Cd$_3$MgO$_6$Zn$_2$ [#156]; r2SCAN; m$_h$* (harmonic average over directions) 0.515 mₑ
fluorite titania; r2SCAN; m$_h$* (harmonic average over directions) 0.565 mₑ [experiment: TiO2 (anatase, I41/amd): hole mass 0.8 m_e (298 K)]
MoO$_8$W$_3$ [#187]; PBEsol; m$_h$* (harmonic average over directions) 0.473 mₑ
PbCaO2 [Pmma]; PBE; m$_h$* (harmonic average over directions) 0.371 mₑ; shear modulus (VRH average) 20.83 GPa; polycrystalline Young's modulus (Hill) 53.94 GPa; Poisson's ratio from the Hill-averaged bulk and shear moduli 0.295; longitudinal wave velocity of the polycrystalline aggregate 3.219 km s⁻¹
InN$_5$Sc$_4$ [#166], uniaxially strained by +1% along [11$\bar{2}$0]; LDA; m$_h$* (harmonic average over directions) 0.379 mₑ; E$_{strain}$ 1.265 meV per atom; uniaxial stress σ (positive in tension) 3.798 GPa
NbReSe$_8$W$_2$ [#25]; PBE; m$_h$* (harmonic average over directions) 0.973 mₑ
GeO$_6$Si$_2$ [#5], under biaxial strain of +2.4% in the (001) plane; vdW-DF-C09; m$_h$* (harmonic average over directions) 3.064 mₑ
CdMg$_3$Se$_2$Te$_2$ [#6]; BLYP+D3; m$_h$* (harmonic average over directions) 0.430 mₑ
GeSe (germanium monoselenide), sheet; PBEsol; m$_h$* (harmonic average over directions) 0.112 mₑ
Al8AsP3Sb4 [R3m], +2% uniaxial strain along [11-20]; PBEsol (remark: doubtful: the gap is so narrow that the bands may be inverted); m$_h$* (harmonic average over directions) 0.208 mₑ
AlInLaO$_6$Sc [#82]; PBEsol; m$_h$* (harmonic average over directions) 1.136 mₑ
O$_8$Ti$_3$Zr [#8], under biaxial strain of -3% in the (100) plane; GFN1-xTB (tight binding) (remark: doubtful); m$_h$* (harmonic average over directions) 3.612 mₑ
HgS$_3$Zn$_2$ [#186]; PBE+D3; m$_h$* (harmonic average over directions) 0.384 mₑ
MoSe$_2$ (molybdenum(IV) selenide), sheet; PBEsol; m$_h$* (harmonic average over directions) 0.640 mₑ; average in-plane Young's modulus of the sheet 113.5 N/m
AgAl$_2$CuSe$_4$ [#82], under biaxial strain of -2% in the (001) plane; PBEsol; m$_h$* (harmonic average over directions) 0.340 mₑ; E$_{strain}$ 4.006 meV per atom; average in-plane stress (tensile positive) -1.413 GPa
BaO$_6$SrTi$_2$ [#38]; PBE (remark: doubtful); m$_h$* (harmonic average over directions) 1.328 mₑ